compound	symmetry	system	functional	remark	result
monoclinic (P21/c) ZrO2 with Al on 6.25% of the cation sites and compensating vacancies on 1.56% of the O sites	-	clamped to the polar phase's (001) plane at 0% biaxial strain, in its own lowest orientation, one quasi-random Zr30Al2O63 cell	DFT (PBEsol)	not checked against measurements	total energy relative to the ferroelectric orthorhombic (Pca2_1) film -36.5 meV per formula unit
molybdenum phosphide (MoP)	P-6m2	unsupported nanowire of diameter 0.48 nm with its axis along [2-1-10], made, 4 atoms/cell, cell formula Mo2P2, competing magnetic solution, m_max = 0.21 μ_B, Σm_i = 0.2 μ_B	r2SCAN meta-GGA	-	energy per 4-atom cell relative to the nonmagnetic state -0.003 eV
an O vacancy near the interface of amorphous Al2O3 on bixbyite In2O3(001)	-	0.0 Å into the bixbyite In2O3 from interface 1, total charge +2, reaction: H in the O vacancy + H on a nearby anion → the vacancy + H2	HISS + transition-state theory with a kT/h prefactor	one path at one site in one model; not checked against measurements	log10 of the forward rate constant (s⁻¹) from the ZPE-corrected barrier at 125 °C -3.6; log10 of the forward rate constant (s⁻¹) from the ZPE-corrected barrier at 400 °C 3.4; log10 of the ZPE-corrected reverse rate constant in s⁻¹ at 125 °C 10.8; log10 of the ZPE-corrected reverse rate constant in s⁻¹ at 400 °C 11.9
SiBr3N(CH3)2* dissociation to SiBr2N(CH3)2* + Br* over Si-terminated TiSi(210) (lattice constants b < c < a)	-	-	r2SCAN+rVV10//rev-vdW-DF2	the same calculation in rev-vdW-DF2 missed its lab check; the saddle is mainly another motion than the bond's breaking	transition-state energy relative to the adsorbed reactant 0.33 eV; apparent activation energy relative to the gas-phase reactant -0.71 eV
baddeleyite-type hafnia	-	substitutional S on the O site (S_O), net charge +3, electron spin 1/2, host O site with 3 bonds to Hf averaging 2.08 Å, symmetry close to C1	PBEsol on HSE06 geometries	this charge is never the stable one	spin population summed over all Hf atoms 0.06 electrons; spin population summed over all O atoms 0.50 electrons; spin population summed over all S atoms 0.45 electrons
BF* on Mo(110)	-	-	rev-vdW-DF2	this method missed its lab check	energy of formation from BH3(g), HF(g) and H2(g) -2.63 eV
gaseous In(SH)3	-	-	PBE0-D3(BJ)	-	electric dipole moment 0.01 D; highest occupied molecular orbital (HOMO) energy -7.64 eV; calculated ΔE_HOMO-LUMO 5.81 eV; ZPE correction to the electronic energy 72.1 kJ/mol; standard absolute molar entropy, 298 K 375 J/(mol K); harmonic frequency of the strongest IR band 369 cm⁻¹
(2×1)-reconstructed Si(100) carrying one H on every dimer atom	-	etch step (*Si)2(*SiH)SiF + H2O2(g) → (*Si)2SiF(OH) + *SiH(OH) (H2O2 breaking the Si-Si dimer bond), 1.18 nm^2 surface supercell	HSE06-D3(BJ)//r2SCAN+rVV10	r2SCAN+rVV10 missed its lab check on barriers; a higher saddle may lie on the way; a lower path may exist; a structure isn't fully relaxed; other bonds change too	ΔE‡ from an intermediate 1.97 eV; saddle-point energy relative to the separated reactants 1.40 eV; activation energy of the reverse reaction, measured from an intermediate 6.99 eV